Formula & Space group & Functional & Result \\
\hline
MnPuO$_{4}$ & #65 & r2SCAN+U & Mn atomic magnetic moment μ(Mn) 3.53 μ_B; Pu atomic magnetic moment μ(Pu) 2.73 μ_B \\
VFeNiPt & #119 & DFT-r2SCAN & V atomic magnetic moment μ(V) -1.62 μ_B; Fe atomic magnetic moment μ(Fe) 2.87 μ_B; Ni atomic magnetic moment μ(Ni) 0.45 μ_B; Pt atomic magnetic moment μ(Pt) 0.18 μ_B \\